{"compound": "PbAl2S4", "space_group": "I422, #97", "method": "HSE06 with spin-orbit coupling where it matters, at 300 K", "electron density-of-states effective mass (HSE06) [mₑ]": 0.30}
{"compound": "Mg2SnGeP4", "space_group": "I-4, #82", "method": "HSE06 with spin-orbit coupling where it matters, at 300 K", "electron density-of-states effective mass (HSE06) [mₑ]": 0.62}
{"compound": "Ga2GeS", "space_group": "I-42d, #122", "method": "HSE06 with spin-orbit coupling where it matters, at 300 K", "electron density-of-states effective mass (HSE06) [mₑ]": 0.10}
{"compound": "SrLaMgTaO6", "space_group": "P21", "system": "carriers: electrons", "method": "HSE06 with spin-orbit coupling where it matters, at 300 K", "electron density-of-states effective mass (HSE06) [mₑ]": 2.11}
{"compound": "Sr2GaTaO6", "space_group": "I4/m, #87", "method": "HSE", "electron density-of-states effective mass (HSE06) [mₑ]": 1.60, "n-type Fermi surface complexity factor N_v*K* from HSE06": 1, "HSE06 conduction-band effective mass in the light-mass direction [mₑ]": 1.12, "m_e* (HSE06, heaviest direction) [mₑ]": 2.02, "min[E_CB2(k) − E_CB1(k)] for k near the CBM (HSE06) [eV]": 0.04, "assured HSE06 conduction-band complexity factor": 1}
{"compound": "stannite Cu2MgSnS4", "method": "HSE06 with spin-orbit coupling where it matters, at 300 K", "electron density-of-states effective mass (HSE06) [mₑ]": 0.22}
{"compound": "CdIn3AsTe4", "space_group": "P1, #1", "method": "HSE06 with spin-orbit coupling where it matters, at 300 K", "electron density-of-states effective mass (HSE06) [mₑ]": 0.10}
{"compound": "Zn2Sn2AsP3", "space_group": "C2, #5", "method": "HSE06 with spin-orbit coupling where it matters, at 300 K", "electron density-of-states effective mass (HSE06) [mₑ]": 0.10}